Simulation summary

Formula, Space group, System, Functional, Result, observed
titania, Pn-3m, -, hybrid DFT (HSE06), "calculated smallest direct band-gap energy Eg,dir 4.49 eV", "TiO2 (anatase, I41/amd): smallest direct gap 3.5 eV"
lead hafnium oxide, R3c, -, HSE06 with spin-orbit coupling, relative weight of the Rashba component in the HSE06 valence-band-edge spin texture 79 %, -
Cs2PdC2, P-3m1, -, hybrid DFT (HSE06), "calculated smallest direct band-gap energy Eg,dir 2.61 eV", -
PtCdS3, R-3, -, DFT (r2SCAN), average volume per atom 19.9 Å^3/atom, -
Be2B2O5, P21, -, hybrid DFT (HSE06), calculated bandgap energy 10.02 eV, -
Be3GeS5, C222_1, -, DFT (r2SCAN), D_calc 2.86 g/cm^3; energy above the convex hull of competing phases 35 meV/atom; cohesive energy Ec 4.25 eV/atom, -
GaBe2CuTe4, I-4, -, DFT (r2SCAN), bulk modulus K 57 GPa, -
Zn4Ge3Se10, I-42d, -, r2SCAN+rVV10, average volume per atom 24.0 Å^3/atom, -
BeTa2B2, P4/mbm, (201) surface, DFT (r2SCAN), WF 4.80 eV, -
AuBe4Cu8AgSi4B2S20, I-4, -, hybrid DFT (HSE06), calculated bandgap energy 2.96 eV, -
Ga2Al2GeO8, C2/m, -, DFT (r2SCAN), D_calc 4.91 g/cm^3; energy above the convex hull of competing phases 5 meV/atom; cohesive energy Ec 5.53 eV/atom, -
NbKSe2, P6_3/mmc, -, hybrid DFT (HSE06), "electron Fermi-surface complexity factor calculated with the HSE06 hybrid functional 8.3; effective mass m* of electrons along the axis of smallest mass from the HSE06 hybrid functional 0.51 mₑ; maximum eigenvalue of the electron effective mass tensor at the HSE06 level 1.03 mₑ; min[E_CB2(k) − E_CB1(k)] for k near the CBM (HSE06) 0.02 eV; assured electron complexity factor (HSE06) 6.9; assured m*_DOS,e (HSE06) 2.11 mₑ", -
TiMo3N4, Fmm2, -, DFT (r2SCAN), D_calc 8.21 g/cm^3; cohesive energy Ec 5.95 eV/atom; density of states at the Fermi energy 0.331 per eV per atom, -
MnCo2CaO6, Cm, temperature: 300, Boltzmann equation in the hybrid HSE06, "average phonon linewidth-to-frequency ratio at room temperature from the Boltzmann transport equation with HSE06 0.50 %; proportion of lattice thermal conductivity due to interband phonon tunnelling at room temperature (Boltzmann transport, HSE06) 1.00 %", -
Si2B, I41/amd, (001) surface, DFT (r2SCAN), WF 4.10 eV, -
Mo3LiO6, P6_322, -, DFT (r2SCAN), average volume per atom 11.2 Å^3/atom, -